Simulation summary

DFT-r2SCAN run on NV2 [P-31m, no. 162], B_i migration, highest saddle on the three-dimensional diffusion path, nearest neighbours of B: 6 V, host N displaced from lattice positions finished: ħω_min of the three B normal modes (frozen host) = 84 meV, second-lowest of the three local vibrational mode energies of B (host atoms fixed) = 87 meV, highest vibrational mode energy ħω of B (host atoms fixed) = 93 meV